ZnSiN2 [R-3m], -1% biaxial strain in the (0001) plane
functional: SevenNet-l3i5 (machine-learned potential)
strain energy per atom: 3.874 meV per atom
average in-plane stress (tensile positive): -7.139 GPa

cadmium zinc selenide Cd$_3$ZnSe$_4$ [P3m1], -0.75% (0001) biaxial strain
functional: Stillinger-Weber (force field)
strain energy per atom: 1.152 meV per atom
average in-plane stress (tensile positive): -0.941 GPa

TiSiO$_4$ [F$\bar{4}$3m], -1.5% (001) biaxial strain
functional: DFT (PBE)
strain energy per atom: 2.663 meV per atom
average in-plane stress (tensile positive): -1.283 GPa

ZrAsBr, two-dimensional crystal, under an in-plane biaxial strain of +4%
functional: DFT (PBEsol)
strain energy per atom: 24.59 meV per atom
average in-plane stress (tensile positive): 2.233 N/m

barium manganese molybdenum oxide Ba$_2$MnMoO$_6$ [Fm$\bar{3}$m], +1.5% (001) biaxial strain
functional: DFT (PBEsol)
remark: doubtful
strain energy per atom: 0.060 meV per atom

CaCu5-type Co$_5$La, under uniaxial strain of -1% in the [1$\bar{1}$00] direction
functional: MACE-MPA-0 (machine-learned potential)
strain energy per atom: 0.185 meV per atom
σ$_{uniaxial}$ (tensile > 0): -0.464 GPa

MoW$_3$S$_7$Te, two-dimensional crystal, under an in-plane biaxial strain of -1.2%
functional: Stillinger-Weber (force field)
strain energy per atom: 3.757 meV per atom
average in-plane stress (tensile positive): -1.770 N/m

intermetallic PdAuAg$_6$ [P4/mmm], under uniaxial strain of -2% in the [001] direction
functional: SevenNet-0 (machine-learned potential)
strain energy per atom: 0.680 meV per atom
σ$_{uniaxial}$ (tensile > 0): -0.602 GPa

monoclinic HfO$_2$ [P2$_1$/c], -4.5% (010) biaxial strain
functional: DFT (PBE)
remark: doubtful
strain energy per atom: 40.68 meV per atom

Li$_2$GeO$_3$ [Cmc2$_1$], under biaxial strain of +1% in the (010) plane, other dimensions fixed
functional: DFT (r2SCAN)
strain energy per atom: 1.202 meV per atom
average in-plane stress (tensile positive): 1.784 GPa

SnPbNF, two-dimensional crystal, under an in-plane biaxial strain of -1.2%
functional: DFT (PBEsol)
strain energy per atom: 2.491 meV per atom
average in-plane stress (tensile positive): -0.701 N/m

GeSi$_2$O$_6$ [C2], under biaxial strain of +3% in the (001) plane, other dimensions fixed
functional: DFT (PBE)
strain energy per atom: 5.187 meV per atom
average in-plane stress (tensile positive): 2.246 GPa

Al6PAs3Sb2 [P3m1], +1.6% biaxial strain in the (10-10) plane, other dimensions held
functional: DFT (PBE)
strain energy per atom: 5.745 meV per atom
average in-plane stress (tensile positive): 2.248 GPa

intermetallic Fe$_3$Co$_7$ [Amm2], -2% (001) biaxial strain
functional: SevenNet-0 (machine-learned potential)
strain energy per atom: 4.985 meV per atom
average in-plane stress (tensile positive): -3.775 GPa

Mg$_2$STe [P3m1], -1% (0001) biaxial strain
functional: SevenNet-0 (machine-learned potential)
strain energy per atom: 1.243 meV per atom
average in-plane stress (tensile positive): -0.717 GPa

AlIn$_3$NSb$_3$ [Pmm2], under biaxial strain of +1% in the (001) plane, other dimensions fixed
functional: PET-OMat-S (machine-learned potential)
strain energy per atom: 1.935 meV per atom
average in-plane stress (tensile positive): 1.045 GPa

intermetallic Fe$_5$Co$_2$Pt$_2$Ni [P4/mmm], under uniaxial strain of +1% in the [110] direction
functional: SevenNet-l3i5 (machine-learned potential)
remark: doubtful: it relaxed to a cell whose proportions differ from the given one's by over 8%
strain energy per atom: 0.195 meV per atom
σ$_{uniaxial}$ (tensile > 0): 0.499 GPa

chromium niobium oxide CrNbO$_4$ [I$\bar{4}$m2], under biaxial strain of +3% in the (001) plane, other dimensions fixed
functional: PET-OMat-S (machine-learned potential)
strain energy per atom: 28.57 meV per atom
average in-plane stress (tensile positive): 11.23 GPa

Pb2O3 [P21/c], +1.2% uniaxial strain along [100]
functional: PET-MAD-S 1.6 (machine-learned potential)
strain energy per atom: 0.792 meV per atom
σ$_{uniaxial}$ (tensile > 0): 1.353 GPa

intermetallic CoCu$_3$ [Cmmm], -1.5% (001) biaxial strain
functional: MEAM (force field)
strain energy per atom: 4.459 meV per atom
average in-plane stress (tensile positive): -4.083 GPa

tetragonal TiSrO$_3$ [I4/mcm], +3% [001] uniaxial strain, lateral dimensions fixed
functional: rigid-ion Morse (force field)
remark: doubtful
strain energy per atom: 7.763 meV per atom
σ$_{uniaxial}$ (tensile > 0): 6.543 GPa

intermetallic TiTaW$_2$Mo$_4$ [P4/mmm], +0.75% (001) biaxial strain
functional: EAM (force field)
strain energy per atom: 2.264 meV per atom
average in-plane stress (tensile positive): 2.964 GPa

TaWMo2Se8 [Cm], +2.25% uniaxial strain along [010]
functional: r2SCAN+rVV10
strain energy per atom: 5.195 meV per atom
σ$_{uniaxial}$ (tensile > 0): 3.512 GPa

GaSb-I, under uniaxial strain of +1.6% in the [001] direction
functional: DFT (r2SCAN)
strain energy per atom: 1.473 meV per atom
σ$_{uniaxial}$ (tensile > 0): 1.034 GPa

graphite (C) [P6$_3$/mmc], -1% (0001) biaxial strain
functional: GFN1-xTB (tight binding)
strain energy per atom: 8.269 meV per atom
average in-plane stress (tensile positive): -15.83 GPa

cobalt nickel silicide CoNi$_4$Si$_{10}$ [R$\bar{3}$m], under uniaxial strain of -3% in the [0001] direction
functional: MACE-MPA-0 (machine-learned potential)
strain energy per atom: 7.701 meV per atom
σ$_{uniaxial}$ (tensile > 0): -6.367 GPa

SnZnCTe [I2$_1$2$_1$2$_1$], under biaxial strain of +2% in the (001) plane, other dimensions fixed
functional: DFT (PBE)
strain energy per atom: 8.147 meV per atom
average in-plane stress (tensile positive): 2.834 GPa

tungsten molybdenum oxide WMoO$_6$ [P4mm], +1.5% (001) biaxial strain
functional: PET-MAD-S 1.6 (machine-learned potential)
strain energy per atom: 7.189 meV per atom
average in-plane stress (tensile positive): 5.465 GPa

AlGaAsSb [P3m1], +1.6% [0001] uniaxial strain, lateral dimensions fixed
functional: DFT-LDA
strain energy per atom: 2.738 meV per atom
σ$_{uniaxial}$ (tensile > 0): 2.139 GPa

SnGe2Si3N8 [C2], -2% biaxial strain in the (001) plane
functional: SevenNet-l3i5 (machine-learned potential)
strain energy per atom: 11.61 meV per atom
average in-plane stress (tensile positive): -8.373 GPa

antifluorite PbMg$_2$, under uniaxial strain of +3% in the [001] direction
functional: DFT (r2SCAN)
strain energy per atom: 5.028 meV per atom
σ$_{uniaxial}$ (tensile > 0): 1.985 GPa

Cd$_2$SSe [P3m1], -3.6% (0001) biaxial strain
functional: MACE-MPA-0 (machine-learned potential)
strain energy per atom: 18.18 meV per atom
average in-plane stress (tensile positive): -2.951 GPa